- monoclinic Pd3InAs3 in No. 8: r²SCAN+rVV10 formation enthalpy -0.32 eV atom⁻¹
- tetragonal Ca2TiVN4 in No. 99: DFT (r2SCAN) formation enthalpy -1.44 eV atom⁻¹
- monoclinic Y2Ge3N4 in No. 14: DFT (r2SCAN) formation enthalpy -0.84 eV atom⁻¹
- LiCuVO4 in Imma: r²SCAN+U formation enthalpy -1.97 eV atom⁻¹
- orthorhombic Sc6Hf2H15 in No. 44: DFT (r2SCAN) formation enthalpy -0.70 eV atom⁻¹
- monoclinic ordered Sr0.4Ca0.6O in No. 12: DFT (r2SCAN) formation enthalpy -3.09 eV atom⁻¹
- CrTi2N4 in Fd-3m: DFT (r2SCAN) formation enthalpy -1.13 eV atom⁻¹
- tetragonal Ba3Mo2O7 in No. 139: r²SCAN+rVV10 formation enthalpy -2.76 eV atom⁻¹
- orthorhombic ordered Ta0.25Nb0.75BeB in No. 25: DFT (r2SCAN) formation enthalpy -0.72 eV atom⁻¹
- Pa6GaSi in Fm-3m: DFT (r2SCAN) formation enthalpy -0.25 eV atom⁻¹
- orthorhombic BiScIrO6 in No. 18: r²SCAN+rVV10 formation enthalpy -1.82 eV atom⁻¹
- monoclinic ArSe2 in No. 3: r²SCAN+rVV10 formation enthalpy -0.03 eV atom⁻¹
- tetragonal BiRu2O5 in No. 123: r²SCAN+rVV10 formation enthalpy -0.93 eV atom⁻¹
- tetragonal HoFe2Ge2 in No. 139: DFT (r2SCAN) formation enthalpy -0.48 eV atom⁻¹
- orthorhombic Pt4Ge5 in No. 62: DFT (r2SCAN) formation enthalpy -0.43 eV atom⁻¹
- monoclinic In4As2Se3 in No. 9: r²SCAN+rVV10 formation enthalpy -0.53 eV atom⁻¹
- rhombohedral FeAlGe2 in No. 166: DFT (r2SCAN) formation enthalpy -0.02 eV atom⁻¹
- HfRu2Te6 in Pm: r²SCAN+rVV10 formation enthalpy -0.49 eV atom⁻¹
- HfRuB2 in Pnma: DFT (r2SCAN) formation enthalpy -0.78 eV atom⁻¹
- orthorhombic Ca3Sb in No. 63: DFT (r2SCAN) formation enthalpy -0.79 eV atom⁻¹
- Ca5Al6O14 in Cmc21: DFT (r2SCAN) formation enthalpy -3.31 eV atom⁻¹
- CuSnP in Cmcm: r²SCAN+rVV10 formation enthalpy 0.07 eV atom⁻¹
- tetragonal Hf3Co4Pd2In3 in No. 139: DFT (r2SCAN) formation enthalpy -0.46 eV atom⁻¹
- tetragonal InTe2 in No. 87: r²SCAN+rVV10 formation enthalpy -0.32 eV atom⁻¹
- orthorhombic Rh4SnV3O16 in No. 25: DFT (r2SCAN) formation enthalpy -1.70 eV atom⁻¹
- orthorhombic Ti3NbFe6Sb4 in No. 35: DFT (r2SCAN) formation enthalpy -0.17 eV atom⁻¹
- orthorhombic Ag2MnSe3S in No. 31: r²SCAN+rVV10 formation enthalpy -0.35 eV atom⁻¹
- ZrF4 in Cmcm: r²SCAN+rVV10 formation enthalpy -3.97 eV atom⁻¹; vs experimental value: ZrF4 (C2/c): formation enthalpy -1861.9 kJ/mol
- (ClF6)(BF4) in P4/n: DFT (r2SCAN) formation enthalpy -1.35 eV atom⁻¹
- tetragonal SrNbWO6 in No. 123: DFT (r2SCAN) formation enthalpy -2.83 eV atom⁻¹
- trigonal Zn2Ga3Ge5 in No. 164: DFT (PBEsol) formation enthalpy 0.04 eV atom⁻¹
- triclinic Zr6AlGe in No. 2, no spin: DFT (r2SCAN) formation enthalpy -0.42 eV atom⁻¹